Calculated properties

diamond cubic Si (Fd-3m), S on Si's site, charge +1, spin 1/2, about Td symmetry, nucleus: S with 4 Si at 2.44 Å, part of the defect, 2.44 Å from the atom with the most spin by r2SCAN on HSE06 geometries => e²Qq/h of ³³S 0.00 MHz, atomic spin population (Voronoi partitioning) 0.037 electrons
shorted MIM capacitor with a wurtzite Al0.67Sc0.33N(0001) dielectric and Pt(111) electrodes, 8 cation planes thick, ordered alloy with zigzag chains of the rarer cation, fcc Pt strained to fit the film, abrupt single-domain model, with W in place of the metal of the electrode's first plane at its top interface, polarized away from the top interface by r2SCAN+rVV10 (remark: not checked against measurements) => E⊥ in the film (normal to the film plane, negative if opposing P) 9.1 MV/cm
4H-SiC, Ti–C complex (Ti(Si)–C(Si)), 4H polytype, charge -1, spin 1/2, on the quasi-cubic site of Si and the quasi-cubic site of Si, about C1 symmetry, nucleus: Si with 4 C at 1.83 to 1.90 Å, 3.03 Å from the atom with the most spin by r2SCAN on HSE06 geometries (remark: the isotropic part lacks core polarization) => isotropic ²⁹Si hyperfine parameter A_iso -42.1 MHz, anisotropic ²⁹Si hyperfine constant b (A∥ = a + 2b) -0.80 MHz
zinc-blende GaAs (F-43m), Se on As's site next to a vacancy of Ga, charge -1, spin 1/2, about Cs symmetry, nucleus: As with 3 Ga at 2.43 to 2.47 Å, with the most spin, mean of 2 alike by DD-PBE0 on HSE06 geometries (remark: probably depends on the cell's size) => eQV_zz/h at the ⁷⁵As nucleus 38.2 MHz, atomic spin population (Voronoi partitioning) 0.226 electrons
gas-phase reaction Fe(C6H6)(dmbd) → Fe(C6H6) + dmbd, dmbd: 2,3-dimethylbutadiene by a collision-limit estimate on CCSD(T)//PBE0-D3(BJ) (remark: not checked against measurements; a large T1 diagnostic; the program warned about an electronic state) => maximum possible log10 k∞ at 200 °C, k∞ in s⁻¹ -12.9, maximum possible log10 k∞ at 300 °C, k∞ in s⁻¹ -7.2, maximum possible log10 k∞ at 400 °C, k∞ in s⁻¹ -3.2
t-Te, Ag interstitial defect (Ag(i)), with the pure elements as reservoirs by rev-vdW-DF2 with HSE06 band edges (remark: an unsure finite-size correction; a lower state may be missing; not checked against measurements) => formation energy with the Fermi level at midgap 0.74 eV, energetically most favorable charge state, Fermi level halfway between VBM and CBM 1 e
Ta(CH3O)4(NH2) adsorbed on N-terminated ε-TaN(10-11) by rev-vdW-DF2 (remark: a bond is so stretched that an adsorbate may be little more than its pieces; some starts fell apart, so it may be short-lived) => net charge of the adsorbed species by Bader analysis -0.72 e, ΔΦ_ads at an area of 1.96 nm² per adsorbate -0.71 eV, highest harmonic vibrational frequency of the adsorbate 3433 cm^-1
a-InZnO (In:Zn = 5:1), H atom (of a hydroxyl; nearest O at 0.972 and 2.17 Å; its O has Zn at 2.06 Å (which has 4 O), In at 2.21 Å (5 O), In at 2.46 Å (6 O)) at an O vacancy holding two H (charge +2; as one H on metal and a hydroxyl; the missing O was bonded to 3 In; nearest metals In at 2.0 Å, In at 2.1 Å, In at 2.3 Å, Zn at 3.4 Å and In at 3.6 Å) by HSE06 on r2SCAN geometries (remark: such values missed their lab check, which had only other elements; a learned potential made the glass) => ²H quadrupole coupling constant C_Q 0.283 MHz, quadrupolar asymmetry parameter ηQ 0.06
reaction Al(CH3CH(CH2)CH3)3* → Al(CH3CH(CH2)CH3)2* + CH3CH(CH2)CH3* on Al-terminated θ-CuAl2(001) precovered with 5.5 I per nm², 1.83 nm² cell by r2SCAN+rVV10//rev-vdW-DF2 (remark: the same calculation in rev-vdW-DF2 missed its lab check on clean surfaces' barriers; it may split as it lands; the surface itself rearranges; the layer rearranges into a higher form than its reference, and a lower one may exist; the search may have missed a lower arrangement of the layer; only an estimate, as no saddle converged) => activation barrier relative to the adsorbed reactant 0.97 eV
amorphous phase of In-Ga-Zn-O with 3:2:1 cation stoichiometry, O atom (bonded to 2 In, 1 Ga and 1 Zn at 1.94 to 2.13 Å), defect-free, quenched sample 7 by LAK on r2SCAN geometries (remark: such values missed their lab check; a learned potential made the glass) => ¹⁷O quadrupolar coupling constant C_Q 2.62 MHz
wurtzite GaN (P63mc), W on Ga's site, charge +1, spin 1, about C3v symmetry, nucleus: N with 4 Ga at 1.93 to 1.96 Å, 4.48 Å from the atom with the most spin, mean of 6 alike by HSE06 => smallest-magnitude principal value of the ¹⁴N hyperfine tensor 0.51 MHz, principal component of A(¹⁴N) with the second-largest magnitude 0.54 MHz, largest-magnitude principal value of the ¹⁴N hyperfine tensor 0.84 MHz, core-polarization correction to the ¹⁴N Fermi-contact hyperfine coupling -0.05 MHz
(0001) surface of β-Si3N4 bearing 6.0 NH2 and 6.0 NH per square nanometer, those unreacted N-H bonds that were held in place (18 per cell) around the step N-HfCl2(NH2)* + NH3 → N-HfCl(NH2)2* + HCl (earlier: HfCl4 binds at N-H and loses Cl as HCl, then NH3 replaces the grafted group's Cl with NH2, releasing HCl), 1.5 nm² cell by finite-field PBEsol (remark: not checked against measurements; each bond is taken as a local mode) => sum of the infrared intensities of their stretching vibrations before the step, for light polarized along the surface normal 177 km/mol
Ge-I, S–S complex (S(Ge)–S(Ge)), at the measured lattice, charge +2, atom: S with 3 Ge at 2.38 to 2.39 Å, part of the defect by r2SCAN ΔSCF (remark: such values missed their lab check, which had only other elements; one k-point can split like atoms by about 0.3 eV) => S 2p core-level shift with respect to S_Ge in the 0 charge state 0.54 eV, S 2p initial-state CLS vs. S_Ge (q = 0) 0.41 eV, final-state relaxation contribution to the S 2p BE shift (reference: S on the Ge sublattice at charge 0) 0.13 eV
HfO2/SiO2 on strained Si0.75Ge0.25(001) lattice-matched in plane to Si, added Sb atom (bonded to 1 O at 2.02 Å, 1 Si at 2.56 Å and 1 Ge at 2.58 Å; 0.3 Å into the Si0.75Ge0.25 from the Si0.75Ge0.25/SiO2 interface at the channel's upper face) at a Si dangling bond (backed by one Ge, one O and one Si) with Sb in place of the Si (charge 0; 0.3 Å into the Si0.75Ge0.25 from the Si0.75Ge0.25/SiO2 interface at the channel's upper face) in a stack by HSE06 (remark: one small model of the interface; the alloy is an ordered stand-in) => Sb IAO charge (ground state) 0.63 e
dissociation of adsorbed NH3 into adsorbed NH2 and H on Al/Co-terminated CoAl(110) with 3.3 preadsorbed I atoms per nm², 0.91 nm² cell by rev-vdW-DF2 (remark: this method missed its lab check on clean surfaces' barriers; any barrier to entering the layer is left out) => TS energy vs. gas-phase reactant -0.17 eV
cubic InAs (F-43m), in compression along [110], other stresses relaxed by r2SCAN (remark: past the first instability in r2SCAN) => minimum In–As distance at maximum stress among atoms that are neighbors in the unstrained crystal 2.6 Å, length of the longest original In–As bond at the stress maximum 2.62 Å